Calculated properties

With TPSS, we obtain for Sc4P3Se in Pm-3m a calculated band gap Eg of 0.00 eV.
Calculations on rhombohedral Au3B2 in R-3c, No. 167 with vdW-DF-C09 yield a volume of 13.4 A^3/atom.
Calculations on trigonal BaZrAs2O8 in P-3, No. 147 with GGA-PBEsol yield a B0 of 29 GPa.
With rVV10, we obtain for orthorhombic LuScO2BrCl in Pmm2, No. 25 a volume of 20.7 A^3/atom.
With SevenNet-0 (machine-learned potential), we obtain for tetragonal Ba2TaO4 in I4/mmm, No. 139 (at 2 GPa) a volume of 16.3 A^3/atom.
With HSEsol+SOC, we obtain for orthorhombic TaRh2 in Cmmm, No. 65 a calculated band gap Eg of 0.00 eV.
Calculations on orthorhombic Ba2Au4ZnGaIn2 in C222, No. 21 (+2% (001) biaxial strain, out-of-plane dimension fixed) with GGA-PBEsol yield a wavenumber of the lowest-lying optical phonon at the Brillouin zone centre (negative if imaginary) of 24.27 cm⁻¹.
With GGA-PBEsol, we obtain for tetragonal NbWMo2 in P4/mmm, No. 123 a wavenumber of the lowest-lying optical phonon at the Brillouin zone centre (negative if imaginary) of 150.5 cm⁻¹, a basal-plane ρe-ph at room temperature of 3.945 uOhm cm, a ρph(300 K) along c of 4.048 uOhm cm, an electron-phonon mass enhancement parameter λ of 0.246 and a 300 K electron mean free path of 20.01 nm.
Calculations on ZrSn3Te8 in R-3m with HSE06+D3(BJ) yield an elastic stiffness c33 of 62.86 GPa, an elastic stiffness c44 of 10.50 GPa and a VRH Poisson's ratio of 0.346.
With LDA, we obtain for trigonal La3TlZn2 in P-3m1, No. 164 (remark: doubtful: it includes the strain energy of another functional's geometry) a ΔHf of -0.31 eV per atom.
Calculations on tetragonal ReAlSn in I4mm, No. 107 with SOGGA yield a volume of 16.1 A^3/atom.
With MVS, we obtain for In2GaAl2N5 in R3m a calculated band gap Eg of 1.38 eV.
Calculations on monoclinic Al4SbP3 in P21, No. 4 (in the Al4SbAs3 lattice) with MS1 yield a calculated direct band gap of 0.891 eV.
Calculations on monoclinic Rb4AuHCl2 in P2/m, No. 10 with r2SCAN+D3(BJ)-ATM yield a volume of 35.4 A^3/atom.
With r²SCAN, we obtain for TaNbNi6 in Cmmm a B0 of 236 GPa.
With SCAN+rVV10, we obtain for tetragonal AgSbSn2 in P4/mmm, No. 123 a calculated band gap Eg of 0.00 eV.
With GGA-PBEsol, we obtain for rhombohedral FrBe2BO3F2 in R32, No. 155 ((0001) biaxial strain, ε = -1%) a volume of 13.9 A^3/atom.
With B1WC, we obtain for chalcopyrite LiInTe2 in I-42d (+1.6% biaxial strain in the (110) plane) a calculated band gap Eg of 2.17 eV. Experiment gives unstrained LiInTe2 (tetragonal, I-42d) a band gap of 1.5 eV (direct).
With r²SCAN, we obtain for tetragonal SrAl2 in I41/amd, No. 141 a mass per unit volume of 2.841 g/cm3, a mean distance to the closest neighbouring atom of 2.918 Å, a lattice constant a of 4.562 Å, a cell length c of 15.90 Å and a mean distance d_avg of the 3 nearest atoms from the Al site of 2.642 Å. Experiment gives SrAl2 (orthorhombic, Imma) a density of 3.12 g/cm³.
With LDA, we obtain for orthorhombic Hf2NbTiN2 in Amm2, No. 38 (remark: doubtful: it includes the strain energy of another functional's geometry) a ΔHf of -1.45 eV per atom.
With HSEsol, we obtain for Mg2Cd3S4Se in Imm2 (+0.75% biaxial strain in the (001) plane) a calculated direct band gap of 2.502 eV.
With GGA-PBEsol, we obtain for triclinic K2Sn2Se5S in P1, No. 1 (remark: without LO-TO splitting) a highest optical phonon frequency at Γ of 331 cm⁻¹.
With HSE, we obtain for tetragonal TiNbRu2 in P4/mmm, No. 123 (under +1.2% shear between [100] and [001]) a wavenumber of the lowest-lying optical phonon at the Brillouin zone centre (negative if imaginary) of 121.2 cm⁻¹.
Calculations on trigonal AgZrSe2 in P-3m1, No. 164 with HSE yield a volume of 21.6 A^3/atom.